crystal & space group & system & theory & remark & result \\
\hline
alpha-quartz SiO2 & P3221 & Cu-Al pair (Cu_i–Al_Si), charge -1, spin 1/2, about C2 symmetry, nucleus: Cu with 2 O at 2.07 Å and 1 Si at 2.30 Å, part of the defect and with the most spin & PBEsol on HSE06 geometries & not checked against measurements; this charge is never the stable one & quadrupole coupling eQVzz/h of ⁶³Cu -25.6 MHz \\
Sc3RhC4 & C2/m & r2SCAN structure, axes c < a < b & DFT (PBEsol) & - & mean Fermi velocity 3.18 ×10⁵ m/s \\